Simulation summary

[PBEsol (partly with r²SCAN force constants) + T-matrix and Boltzmann transport] cubic ZnTe, In incorporated on the Zn sublattice (InZn), +1 charge state, 1 × 10²⁰ defects per cm³, excluding phonon scattering by free carriers (remark: the same calculation in r2SCAN missed its lab check on dopants that give free carriers; the defect's scattering is probably a little low; the change in the bonds probably reaches beyond the atoms calculated): mode-averaged phonon-defect scattering rate at 0.5 THz with only the interatomic force constants (IFCs) perturbed = 0.017 ns⁻¹, mode-averaged phonon-defect scattering rate at 1 THz with only the interatomic force constants (IFCs) perturbed = 0.49 ns⁻¹, mode-averaged phonon-defect scattering rate at 1.5 THz with only the interatomic force constants (IFCs) perturbed = 12 ns⁻¹, mode-averaged phonon-defect scattering rate at 2 THz with only the interatomic force constants (IFCs) perturbed = 6.1 ns⁻¹